hybrid DFT (HSE06) gives interstitial O near the interface of amorphous HfO2 on amorphous InGaZnO4 (6.9 Å into the amorphous InGaZnO4 from interface 2, bonded to 1 In + 1 O + 1 Zn at charge 0, bonded to 1 Ga + 3 Zn at charge -2) (remark: one site in one model; this method missed its lab check) a one third of the trace of the 17O hyperfine tensor A, atom with the most spin, charge state -1 of -77.7 MHz.

hybrid DFT (HSE06) gives interstitial-type H defect near the boundary of non-crystalline HfO2 on non-crystalline In2O3 (within amorphous In2O3, 3.2 Å off interface 1, attached to 1 O in charge state q = +1, to 1 In in charge state q = -1) (remark: one site in one model; this method missed its lab check) a one third of the trace of the 17O hyperfine tensor A, atom with the most spin, charge state 0 of -66.3 MHz.

hybrid DFT (HSE06) predicts that interstitial-type O defect near the boundary of non-crystalline Al2O3 on non-crystalline In3GaZn2O8 (d = 2.9 Å from interface 2 (a-Al2O3 side), Al_2In_1 neighbour shell at q = +2, Al_2Zn_1 at q = -2) (remark: one site in one model; its depth differs with its charge; this method missed its lab check) has a one third of the trace of the 17O hyperfine tensor A, atom with the most spin, charge state -1 of -34.1 MHz.

hybrid DFT (HSE06) gives O interstitial near the o-Hf0.5Zr0.5O2(100)/a-SiO2 interface (1.0 Å from interface 2 in a-SiO2, bonded to 1 O for q = +2 and to 1 Hf + 1 Si for q = -2) (remark: one site in one model; this method missed its lab check) a one third of the trace of the 17O hyperfine tensor A, atom with the most spin, charge state +1 of -47.1 MHz.

hybrid DFT (HSE06) gives Ga_Hf point defect close to the interface of amorphous HfO2 on amorphous In3GaZn2O8 (within a-In3GaZn2O8, 0.1 Å beyond interface 1, first shell of 6 O) (remark: one site in one model; this method missed its lab check) a one third of the trace of the 17O hyperfine tensor A, atom with the most spin, charge state 0 of -62.9 MHz.